Computed values

Crystal	Symmetry	Case	Method	Result
BaScIn2	P4/mmm	-	HSE06	electronic DOS in a window of about ±0.2 eV centered on the Fermi energy 0.588 states/eV per atom; Fermi-surface average of v_F 5.062 10⁵ m/s
Al6PAs5	P3m1	on the lattice of Ga6PAs5	HSE03	calculated band gap 2.16 eV
KMgPCl6	#149	+1.2% (10-10) biaxial strain	HSE06	calculated band gap 4.09 eV
Mg6SO3Se2	#1	-	r2SCAN	static relative permittivity 8.0